Calculated properties

* yttrium nickel sulfide Y₂Ni₂S₅ (space group P4₂/m, No. 84): r2SCAN+rVV10 density 4.39 g/cm³, energy above competing phases 132 meV/atom, cohesive energy 5.21 eV/atom